{"compound": "Pd6Au5Zn", "space_group": "Immm", "method": "PBEsol", "length of lattice vector a [Å]": 4.081, "b [Å]": 7.445, "lattice parameter c [Å]": 12.21}
{"compound": "TeO3", "space_group": "R-3c", "system": "Cr substituting for Te, 1 in 8", "method": "r²SCAN", "length of lattice vector a [Å]": 4.907, "lattice parameter c [Å]": 13.00, "doped-site bond distance d_avg, averaged over the 6 nearest neighbours [Å]": 1.836, "relative variation of the volume per atom [%]": -1.660}
{"compound": "ZrNbRu2", "space_group": "P4/mmm", "system": "Ti substituting for Zr, 1 in 8", "method": "r²SCAN", "length of lattice vector a [Å]": 3.183, "lattice parameter c [Å]": 6.442, "doped-site bond distance d_avg, averaged over the 8 nearest neighbours [Å]": 2.743, "relative variation of the volume per atom [%]": -1.055}
{"compound": "MgYIn", "space_group": "P31m", "system": "Mn dopant on a Mg site (Mn_Mg), on 1 of 9 sublattice sites", "method": "PBEsol", "length of lattice vector a [Å]": 7.414, "lattice parameter c [Å]": 4.603, "doped-site bond distance d_avg, averaged over the 12 nearest neighbours [Å]": 3.195, "relative variation of the volume per atom [%]": -1.068}